{"compound": "S8Sn3Ti", "space_group": "P2/m", "method": "r2SCAN+rVV10", "bulk modulus [GPa]": 36}
{"compound": "N2ScY", "space_group": "Pmmn", "system": "keeping the ScInN2 lattice", "method": "rev-vdW-DF2", "calculated band gap [eV]": 0.00}
{"compound": "FeIr7", "space_group": "Fm-3m", "system": "at 10 GPa", "method": "HSE06", "remark": "not the ground state", "lowest optical phonon at the zone centre (negative if imaginary) [cm⁻¹]": 104.9}
{"compound": "CaPbSr2Te4", "space_group": "P2/m", "system": "+1% [001] uniaxial strain", "method": "r2SCAN", "remark": "without LO-TO splitting", "highest zone-center phonon [cm-1]": 173}